Formula & Symmetry & System & Theory & Remark & Surface energy γ [J m-2] \\
\hline
LiCaN & Pnma & (011) facet & r2SCAN meta-GGA & - & 0.77 \\
Zr2N2Te & P-3m1 & (01-12) facet & r²SCAN+rVV10 & - & 1.06 \\
Fe2MnAl & I4/mmm & (100) facet & r2SCAN meta-GGA & - & 1.94 \\
RbSr3Cu11FeO16 & Cm & (010) facet & r2SCAN meta-GGA & - & 1.42 \\
TiTa2ZnC2 & P63/mmc & (0001) surface & r2SCAN meta-GGA & - & 1.94 \\
ScW2B4 & Immm & (015) facet & r2SCAN meta-GGA & - & 2.83 \\
CaGa2O4 & Pna2_1 & (110) facet & r2SCAN meta-GGA & may be polar & 1.31 \\
Na3VO4 & Pnma & (210) facet & r2SCAN meta-GGA & - & 0.41 \\
PdP4F12 & I-43m & (310) facet & r²SCAN+rVV10 & - & 0.12 \\
LiMgAl2 & I4/mmm & (111) surface & r2SCAN meta-GGA & - & 0.85 \\
ScCo & Pm-3m & (111) surface & r2SCAN meta-GGA & - & 2.03 \\
Ga2ZrSe2S2 & P3m1 & (10-13) facet & r2SCAN meta-GGA & - & 0.56 \\
K3ScF6 & Ia-3 & (100) facet & r2SCAN meta-GGA & - & 0.39 \\
PrScS3 & Pnma & (101) surface & r2SCAN meta-GGA & - & 0.77 \\
CsNdSe2 & P6_3/mmc & (0001) facet, different surface termination & r²SCAN+rVV10 & may be polar & 1.14 \\
two-layer pseudowollastonite (CaSiO3) & - & (11-1) facet & r2SCAN meta-GGA & - & 0.93 \\